First-principles data

Task: estimate the r²SCAN result for SrAg$_{3}$(PO$_{4}$)$_{2}$ in #12.
Answer: maximum on-site magnetic moment 0.41 μB, spontaneous magnetization 0.00 T and energy of the lowest non-ferromagnetic order relative to the ferromagnetic state -25 meV per magnetic atom

Task: estimate the r²SCAN+rVV10 result for RaBa$_{2}$TiS$_{5}$ in #140.
Answer: crystal density 4.70 g/cm3, decomposition energy (negative if stable) -17 meV atom⁻¹ and cohesive energy (E$_{coh}$) 5.15 eV/atom

Task: estimate the r²SCAN result for Co3InC in Pm-3m.
Answer: net spin moment 0.60 μB per atom

Task: estimate the vdW-DF-cx result for Si(BO$_{3}$)Cl in #2.
Answer: net spin moment 0.00 μB per atom